HfWO5 in Pm; PBEsol; mean atomic volume 14 A^3/atom
AlBN2 in P3m1; GW (G₀W₀@PBE); theoretical minimum direct energy gap 6.489 eV